Computed values

r2SCAN run on Y6SbP2S3 (C2/m) finished: density of states N(E) averaged over approximately E_F ± 0.4 eV = 0.300 states/eV per atom
PBEsol run on ZrWN2 (P-6m2) finished: density of states N(E) averaged over approximately E_F ± 0.4 eV = 0.377 states/eV per atom
HSE06+D3(BJ) run on 3R-niobium diselenide (R3m) finished: density of states N(E) averaged over approximately E_F ± 0.4 eV = 0.596 states/eV per atom
LDA run on HfZrSe2Te2 (P-3m1), Sb substituting for Se (next to 3 Hf), 1 in 16 finished: density of states N(E) averaged over approximately E_F ± 0.4 eV = 0.250 states/eV per atom
LDA run on CsUAgSe3 (Cmcm), neutral U vacancy, 36-atom cell finished: density of states N(E) averaged over approximately E_F ± 0.4 eV = 0.848 states/eV per atom, electron spin polarization in an energy window around E_F = 88.78 %, total spin moment per cell = 6 μ_B, largest on-site spin moment = 1.687 μ_B
rVV10 run on TaMo3Se7Te (P3m1), P substituting for Te, 1/4 substitution (remark: doubtful: the cells may differ in a second way, such as a distortion that only some of them made, so their differences needn't come from the stated change) finished: density of states N(E) averaged over approximately E_F ± 0.4 eV = 0.351 states/eV per atom
r2SCAN run on Sr3Pd2As3 (P21/m), neutral missing Sr atom (9-fold site), 32-atom simulation cell finished: density of states N(E) averaged over approximately E_F ± 0.4 eV = 0.436 states/eV per atom
PBEsol run on Au (Fm-3m), Hf substituting for Au, 1 in 27 finished: density of states N(E) averaged over approximately E_F ± 0.4 eV = 0.361 states/eV per atom
HSE06 run on CrNbCN (R3m), neutral N-on-C antisite, 28-atom cell finished: density of states N(E) averaged over approximately E_F ± 0.4 eV = 0.154 states/eV per atom, electron spin polarization in an energy window around E_F = -71.37 %, total spin moment per cell = 13.06 μ_B, largest on-site spin moment = 2.453 μ_B
HSE06 run on Zn (R-3m), Cd substituting for Zn (site 1 of 2), 8.33% Cd (remark: doubtful: the result may owe much to the strain of another method's geometry) finished: density of states N(E) averaged over approximately E_F ± 0.4 eV = 0.184 states/eV per atom
rMS-RPBEl run on Sc3Ir3Ge2Si (P31m), neutral Sc-on-Ir antisite, 27-atom simulation cell finished: density of states N(E) averaged over approximately E_F ± 0.4 eV = 0.299 states/eV per atom
r2SCAN run on ordered GaP0.25Sb0.75 (R3m), Si substituting for Sb (site 2 of 3), 1/12 substitution finished: density of states N(E) averaged over approximately E_F ± 0.4 eV = 0.132 states/eV per atom
HSE06 run on L12 CrPt3 (Pm-3m), Cu substituting for Cr, 1 in 8 finished: density of states N(E) averaged over approximately E_F ± 0.4 eV = 0.761 states/eV per atom, electron spin polarization in an energy window around E_F = 25.04 %, largest on-site spin moment = 3.418 μ_B
r2SCAN run on NbS (P-6m2), Fe substituting for Nb, 12.5% Fe (remark: doubtful) finished: density of states N(E) averaged over approximately E_F ± 0.4 eV = 0.570 states/eV per atom, electron spin polarization in an energy window around E_F = -9.69 %, total spin moment per cell = 3.565 μ_B, largest on-site spin moment = 3.153 μ_B
r2SCAN run on NbGe2 (niobium digermanide) (P3212), Pt substituting for Ge, 1/18 substitution finished: density of states N(E) averaged over approximately E_F ± 0.4 eV = 0.355 states/eV per atom
r2SCAN run on La6RhZn2 (P-62m), neutral interstitial Zn, 27-atom simulation cell finished: density of states N(E) averaged over approximately E_F ± 0.4 eV = 1.082 states/eV per atom
PBEsol run on La2Au3AgAl4 (P-4m2) finished: density of states N(E) averaged over approximately E_F ± 0.4 eV = 0.552 states/eV per atom
HSE06 run on Pd2F5 (P-1), neutral missing F atom (site 3 of 5), 28-atom simulation cell (remark: doubtful: the result may owe much to the strain of another method's geometry) finished: density of states N(E) averaged over approximately E_F ± 0.4 eV = 0.187 states/eV per atom
MVS run on Ti2VMo5 (I4/mmm) finished: density of states N(E) averaged over approximately E_F ± 0.4 eV = 1.032 states/eV per atom
PBEsol run on Hf2GaC (R3m), Si substituting for Ga, 1 in 7 finished: density of states N(E) averaged over approximately E_F ± 0.4 eV = 0.339 states/eV per atom
MS-PBEl run on ScZr3N (Pm-3m), neutral missing Zr atom, 35-atom simulation cell finished: density of states N(E) averaged over approximately E_F ± 0.4 eV = 0.909 states/eV per atom
HISS run on TaV2Ge6 (C222), Hf substituting for vanadium, 1/8 substitution finished: density of states N(E) averaged over approximately E_F ± 0.4 eV = 0.274 states/eV per atom
SCAN+rVV10 run on Sc2Rh6B (Fm-3m), neutral missing Sc atom, 36-atom simulation cell finished: density of states N(E) averaged over approximately E_F ± 0.4 eV = 0.745 states/eV per atom
r2SCAN run on Ni (nickel) (R-3m), neutral monovacancy (site 1 of 2), 27-atom simulation cell finished: density of states N(E) averaged over approximately E_F ± 0.4 eV = 1.109 states/eV per atom, electron spin polarization in an energy window around E_F = -72.51 %, total spin moment per cell = 18.18 μ_B, largest on-site spin moment = 0.820 μ_B